First-principles data

Compound; Case; Method; Lowest Wiberg bond order from Sn to the ligand's carbonyl O; Highest Wiberg bond order from Sn to the ligand's carbonyl O; Minimum Sn–OH Wiberg bond order; Largest Sn–O(hydroxo) Wiberg bond index; tin–water Wiberg bond order (WBO)
aqueous [Sn(C5H7O2)(OH)3(H2O)]; "distorted octahedral, singlet, ligand bound by 2 carbonyl O; ligand, in any protonation state: acetylacetonate"; ωB97M-V/SMD//B3LYP-D4 with no outer waters; 0.40; 0.41; 0.60; 0.61; 0.26